DFT results

BN3Sc2 in P-3m1, trigonal by LDA → density of states within about 0.2 eV of the Fermi level 0.018 states/eV per atom